Simulation summary

Q: What does r2SCAN+rVV10 give for the reaction Cl* + SiH3Me → H* + SiH2MeCl (SiH3Me = methylsilane) on Si(100)-2×1:Cl, with a single Cl on every dimer atom (1.18 nm² surface unit cell) (remark: not checked against measurements)?
A: The reaction energy (from the separated reactants to the adsorbed products) is -0.11 eV and the reaction energy (from the separated reactants to the separated products) is -0.13 eV.

Task: estimate the transition-state theory on rev-vdW-DF2//r2SCAN+rVV10 result for the reaction Hf(NMe2)4 → HfC8H24N4(H)* (in which the surface's O-H bond parts, with what it took from the surface in brackets; Hf(NMe2)4 = tetrakis(dimethylamido)hafnium) at a full inhibitor layer of 3-hexyne (bound by hexyne + H* → C6H11*; 2.5 per nm²), less one molecule per cell, on a-HfO2 (6.7 OH/nm²) (10 Pa gas pressure, 1.19 nm² cell) (remark: not checked against measurements; an unconfirmed saddle; one patch of a glass that a learned potential made; the product can fall back, so it assumes a further step that takes 1 s; with estimated vibrations).
Answer: log10 of the net rate per site in s⁻¹, ignoring competing reactions (150 °C) -7.8, log10 of the net rate per site in s⁻¹, ignoring competing reactions (250 °C) -10.3 and log10 of the net rate per site in s⁻¹, ignoring competing reactions (350 °C) -12.0

Task: estimate the HSE06 on r2SCAN geometries result for 3C-SiC (F-43m) with Al on 3.12% of the C sites (1.5×10²¹ cm⁻³) (periodic array of neutral dopants, at the undoped r2SCAN lattice, no spin-orbit coupling) (remark: not checked against measurements; the valence band edge is ill-defined).
Answer: computed mean energy of the second-lowest majority-spin impurity band in the gap (above the valence band edge) 1.11 eV, computed bottom of the second-lowest majority-spin impurity band in the gap (above the valence band edge) 0.94 eV, computed top of the second-lowest majority-spin impurity band in the gap (above the valence band edge) 1.22 eV, filling of the second-lowest majority-spin impurity band in the gap 100 %, share on Al of the second-lowest majority-spin impurity band in the gap 19 % and share on Al's neighbors of the second-lowest majority-spin impurity band in the gap 29 %

Task: estimate the r2SCAN ΔSCF on r2SCAN+rVV10 geometries result for an O atom (bonded to H and C; donating an H bond to O) of intact adsorbed CF3COOH on dried amorphous SiO2, with strained, exposed Si and 1.4 free OH per nm² (coverage 0.69 per nm²) (remark: its lab check passed, but had no case like this; one small patch, and a learned potential made the glass; the surface is metastable, as it has a lower form; at best metastable, as a reacted form is lower; less sure, as electrons probably drifted into a level that the hole pulls down).
Answer: core-level O 1s binding energy (from the vacuum level of the adsorbate-free surface, calibrated to one measured line) 541.11 eV, core-level O 1s binding-energy shift (relative to the substrate's own line) 2.94 eV and final-state (screening) part of the O 1s shift (relative to the substrate's own line) 0.10 eV